formula; symmetry; case; theory; remark; axial ⁶³Cu hyperfine coupling b (A∥ = a + 2b) [MHz]
α-quartz SiO2; P3221; copper interstitial defect (Cu(i)), charge 0, spin 1/2, about C2 symmetry, nucleus: Cu with 2 O at 2.15 to 2.16 Å and 1 Si at 2.33 Å, part of the defect and with the most spin; DD-PBE0 on HSE06 geometries; "transition-metal guests' couplings missed their lab check; this charge is never the stable one; the orbital term is left out, and may be large"; 31.5